Simulation summary

Q: What does PBEsol give for a TiRuNiAl(110) slab (space group P4mm, tetragonal) (6.4-Å-thick slab)?
A: The surface energy is 2.14 J/m².

Q: What does PBEsol give for a wurtzite indium antimonide(10-10) slab (15.9-Å-thick slab)?
A: The surface energy is 0.39 J/m².

Task: estimate the PBE result for a CrB-type calcium monosilicide(001) slab (7.8-Å-thick slab).
Answer: surface energy 0.82 J/m²

Q: What does PET-OMat-S (machine-learned potential) give for a MnFe2Co(110) slab (space group P4mm, tetragonal) (5.9-Å-thick slab)?
A: The surface energy is 2.45 J/m².

Q: What does LDA give for the (11-20) surface of Bh CoPt (space group P-6m2) (9.4 Å film) (remark: doubtful: it includes the strain energy of another functional's geometry)?
A: The surface energy is 2.61 J/m².

Q: What does PBE give for a Zr2CN(11-20) slab (space group R-3m, rhombohedral) (6.6-Å-thick slab)?
A: The surface energy is 2.94 J/m².

Task: estimate the PBEsol result for an InGaS3(11-20) slab (space group R3c, rhombohedral) (6.4-Å-thick slab).
Answer: surface energy 0.43 J/m²

Q: What does PBEsol give for a GeSb2Se4(11-20) slab (space group R-3m, rhombohedral) (3.8-Å-thick slab)?
A: The surface energy is 0.06 J/m².